- orthorhombic BaSO₄ (Pnma), ion: H, by: interstitial, directions: 1: a learned potential (on structures that it relaxed and DFT didn't) hydrogen interstitial migration energy along the most favorable pathway (machine-learning potential) 0.30 eV
- scheelite CaWO₄, ion: H, by: interstitial, directions: 1: a learned potential (on structures that it relaxed and DFT didn't) hydrogen interstitial migration energy along the most favorable pathway (machine-learning potential) 0.41 eV